Simulation summary

- CoPt3(100) surface (space group I4/mmm, no. 139), 7.6 Å slab: WC (remark: doubtful: it includes the strain energy of another functional's geometry) surface energy γ 2.60 J/m2
- PdAuBi4 (space group P21/c), (010) surface, 3.4 Å film: DFT-PBEsol surface energy γ 0.57 J/m2
- Mg3S5SeZn3(010) surface (space group Cm, no. 8), 11.8 Å slab: DFT (LDA) (remark: doubtful: it includes the strain energy of another functional's geometry) surface energy γ 0.69 J/m2
- AsCdK(100) surface (space group P4/nmm, no. 129), 6.8 Å slab: DFT-r2SCAN surface energy γ 0.48 J/m2
- strontium trisulfide(010) surface (space group Aea2, no. 41), 4.0 Å slab: MACE-MPA-0 (machine-learned potential) surface energy γ 0.30 J/m2
- AlRh3Zn2(010) surface (space group Cmmm, no. 65), 6.3 Å slab: DFT-HSE06 (remark: doubtful: it includes the strain energy of another functional's geometry) surface energy γ 2.15 J/m2
- LaMg2Pt2(100) surface (space group I4/mmm, no. 139), 10.2 Å slab: DFT-r2SCAN surface energy γ 1.12 J/m2
- Ba3Cu2Pd2(010) surface (space group C2/m, no. 12), 6.6 Å slab: PET-OMat-S (machine-learned potential) surface energy γ 0.58 J/m2
- Pd5Au2Sb (space group I4/mmm), (100) surface, 10.2 Å film: DFT-HSE06 (remark: doubtful: it includes the strain energy of another functional's geometry) surface energy γ 1.23 J/m2
- CoSnZn(100) surface (space group Ama2, no. 40), 10.3 Å slab: DFT (LDA) (remark: doubtful: it includes the strain energy of another functional's geometry) surface energy γ 1.35 J/m2
- MoTa(110) surface (space group P4mm, no. 99), 4.5 Å slab: DFT-PBEsol surface energy γ 3.00 J/m2
- AgAl2Au2Mg(11-20) surface (space group P-3m1, no. 164), 9.0 Å slab: DFT-PBEsol surface energy γ 1.05 J/m2